Calculated properties

formula; space group; system; functional; remark; classical capture barrier from the configuration-coordinate curves (hole capture at charge +2) [eV]
GaInO4Zn; P2/m; zinc-site aluminum paired with an oxygen vacancy, ordered-cation model, O site with local environment In×3, Zn×1, mean 2.12 Å, N↑ − N↓ equivalent to 0 μB at q = +3 and 1 μB at q = +2; HISS; "one charge is never the lowest (negative U); the pair isn't bound at some charges; such barriers missed their lab check, and real ones can be far lower"; 1.02